First-principles data

60 nm grain size Al–0.24% Ca with Σ5(310) CSL boundaries by DFT-PBE → seg. energy -1.51 eV